| crystal | case | theory | remark | result |
|---|---|---|---|---|
| clean platinum (111) surface | reaction MoCl5 → MoCl4* + Cl* at a full inhibitor layer of 3-hexyne (bound by hexyne → C6H9* + ½ H2; 3.0 per nm²), 1.67 nm² supercell, gas pressure 10 Pa | transition-state theory on optB88-vdW//r2SCAN+rVV10 | not checked against measurements; a surface atom is drawn up, over an unknown barrier; an unconfirmed saddle; each molecule is taken to wait as the bound ion; the adsorbed precursor is ionized, so this holds only at about one per cell; with estimated vibrations | Arrhenius activation energy at 400 °C, relative to the adsorbed state 2.16 eV; lg(k/s⁻¹) for the reaction starting from the adsorbed state, 400 °C -4.3; log10 of the one-way (forward) rate per site in s⁻¹ at 400 °C, with no reverse reaction -5.7 |
| the reaction CH3CH(CH2)CH3* → CH3C(CH2)CH3* + H* on Al-terminated θ-CuAl2(001) | - | harmonic transition-state theory on optB88-vdW//rev-vdW-DF2 | the same calculation in rev-vdW-DF2 missed its lab check on barriers | log10(kf/s⁻¹) at 200 °C 4.7; log10(kf/s⁻¹) at 300 °C 6.2; log10(kf/s⁻¹) at 400 °C 7.2; log10 of the reverse rate coefficient in s⁻¹ per surface site at 300 °C, for unit coverages of the reacting species 7.4 |
| BH₂N(CH₃)₂* dissociation into N(CH₃)₂* and BH₂* on Mo(321) | - | r2SCAN+rVV10//rev-vdW-DF2 | the same calculation in rev-vdW-DF2 missed its lab check | activation barrier relative to the adsorbed reactant 0.94 eV; TS energy vs. gas-phase reactant -1.72 eV |
| amorphous Si₃N₄ with surface densities of 4.3 NH₂ and 4.3 NH per nm² | reaction RuO4 → RuO4* (in which the surface's Si-N bond parts) at a full inhibitor layer of pivalic acid (bound by tBuCOOH + NH2* → C5H9O2* + NH3; 3.4 per nm²), 1.16 nm² surface unit cell | optB88-vdW//r2SCAN+rVV10 | not checked against measurements; a structure isn't fully relaxed; from a constrained structure, not a true saddle; its edge-sharing tetrahedra may be unusually reactive; one patch of a glass that a learned potential made; other bonds change too; the slab has a lower form | ΔE‡ relative to the separated reactants 3.77 eV; ΔE‡ shift of the TS level by the inhibitor (inhibited − uninhibited, best site on each) 3.58 eV |
| reaction Al(CH3CH(CH2)CH3)2(N(CH3)2)* → Al(CH3CH(CH2)CH3)2* + N(CH3)2* on Al-terminated Al3Ta(110) | - | harmonic transition-state theory on rev-vdW-DF2 | this method missed its lab check on barriers | log10(kf/s⁻¹) at 200 °C 6.1; log10(kf/s⁻¹) at 300 °C 7.4; log10(kf/s⁻¹) at 400 °C 8.4; log10 of the reverse rate coefficient in s⁻¹ per surface site at 300 °C, for unit coverages of the reacting species 7.9; reactive sticking coefficient at 300 °C (log10) 0.0 |
| reduced-density amorphous InGaZnO₄ (ρ = 4.75 g cm⁻³) | In atom (neighbours O at 2.09, 2.10, 2.12, 2.13 and 2.13 Å; nearest metal Ga at 3.19 Å), defect-free, melt-quenched sample 3 | LAK ΔSCF on r2SCAN geometries | not checked against measurements; a learned potential made the glass | In 3d core-level binding energy shift relative to the In average in the defect-free film -0.35 eV |
| Sn(NMe2)4 adsorbed on hydroxylated monoclinic HfO2(-111), with 2.3 terminal OH, 2.3 bridging OH and 2.3 H2O per nm² | coverage 0.76 per nm², reacted: SnC8H25N4 (with H from the surface, on Hf and O) | RPBE-D3//r2SCAN+rVV10 | not checked against measurements; other products may be lower | energy of reactive adsorption from the gas phase, negative for exothermic adsorption -2.34 eV |
| process Cl₂ + SiF₂(SiH₃)₂ → SiF₂Cl(SiH₃) + SiH₃Cl in the aqueous phase | in pure water, 1 M undissociated molecules, continuum solvation only | DLPNO-CCSD(T)/CBS//B3LYP-D4 plus ωB97M-V/SMD solvation | checked against only a few measurements | change in Gibbs energy on reaction at 25 °C -385.8 kJ/mol |